Computed values

compound; space group; theory; mean bond length between the Ru site and its 3 nearest neighbours [Å]
Ta4Ru2N3; C2/m; GGA-PBEsol; 2.158